Simulation summary

Formula; Case; Functional; Remark; Indium 3d core-level binding energy minus its mean value in the film without defects [eV]
amorphous InGaZnO4; "In atom (with a share of the trapped electrons; neighbours O at 2.06, 2.14 and 2.25 Å; nearest metal Ga at 2.68 Å; 2.27 Å from the defect) at an O vacancy (charge 0; the missing O was bonded to 1 In, 1 Ga and 2 Zn; nearest metals Ga at 1.8 Å, In at 2.3 Å, Zn at 2.5 Å, Zn at 2.5 Å and Zn at 3.2 Å)"; HSE06 ΔSCF on r2SCAN geometries; "not checked against measurements; a learned potential made the glass"; 0.07